Calculated properties

formula, functional, bulk modulus [GPa], experiment
CsCl-type RuAl, RPBE, 196, bulk modulus 208 GPa